Task: estimate the rev-vdW-DF2 result for rhombohedral Hg1 Pb1 Se2 (space group #160).
Answer: E_form -0.3 eV per atom

Q: What does HSE06 hybrid DFT give for rhombohedral Ga1 In1 O6 Sc2 (space group #146) ((0001) in-plane biaxial strain of +1.5%)?
A: The calculated bandgap is 4.5 eV.

Q: What does DFT (PBE) give for 3C-SiC (space group #216)?
A: The calculated bandgap is 1.4 eV.
When it is measured, the band gap is 2.39 eV (3C, 298 K).

Task: estimate the SevenNet-l3i5 (machine-learned potential) result for orthorhombic Ge1 Pd2 Si1 (space group #31) (remark: without LO-TO splitting).
Answer: highest phonon wavenumber at q = 0 (without LO–TO splitting) 326 cm⁻¹